DFT results

IrRbTe2 [#164] / DFT-HSE06 / cell volume per atom: 29.4 Å³/atom
K2Fr2BrCl3 [#6] / DFT-HSE06 (remark: doubtful) / harmonic mean of the directional hole effective masses: 3.669 m_e